compound	system	method	shortest In-Mo distance from the solute [Å]	Bader charge of the In solute [e]	Voronoi volume of the In solute [Å³]
In at the Σ17 (530)[001] STGB in bcc Mo	optimal segregation site, A = 0.87 nm² per solute atom	r2SCAN	2.78	-0.04	18.7